{"compound": "tetragonal CdSnSiS4", "space_group": "I-4, tetragonal", "method": "r²SCAN", "electronic permittivity": 8.13}
{"compound": "cubic Li3Cu", "space_group": "Fm-3m, cubic", "method": "r²SCAN", "volume [Å³/atom]": 15.1}
{"compound": "Rb2TiF6", "space_group": "P-3m1", "method": "r²SCAN", "electronic permittivity": 2.27, "lowest optical vibration at Γ [cm⁻¹]": 73, "highest vibration at Γ, with the longitudinal shift [cm⁻¹]": 664}
{"compound": "Ti2Ge2AsTe", "space_group": "P4mm", "method": "r²SCAN", "magnetic moment [μB/atom]": 0.00}
{"compound": "rhombohedral Ta2CN", "space_group": "R-3m, rhombohedral", "method": "r²SCAN", "magnetic moment [μB/atom]": 0.00}
{"compound": "orthorhombic Zn2F5", "space_group": "Cmmm, orthorhombic", "system": "wavelength: 633, thickness: 10", "method": "PBEsol", "least plasma energy over polarisations [eV]": 0.66, "width of the clear window above the lowest plasmon [eV]": 5.35, "reflectance at 633 nm [%]": 50, "plasmonic quality −ε1/ε2 at 633 nm": 2.21, "lightness L*": 72, "redness a*": -2}
{"compound": "hexagonal YbCuAs", "space_group": "P6_3/mmc, hexagonal", "method": "r²SCAN", "resistivity at 300 K [μΩ cm]": 48.9}
{"compound": "Ac2GeI2", "space_group": "R-3m", "method": "r²SCAN+rVV10", "formation energy [eV/atom]": -1.46}